First-principles data

[r2SCAN meta-GGA] Mg at the Σ13 (31-40) symmetric tilt grain boundary about [0001] in hcp Ru, A = 0.83 nm² per solute (remark: not checked against measurements; the host has moments that may be an artifact): surface binding energy of the solute relative to a substitutional site in bulk Ru, negative for binding, for the site inherited from the cleaved boundary = -2.06 eV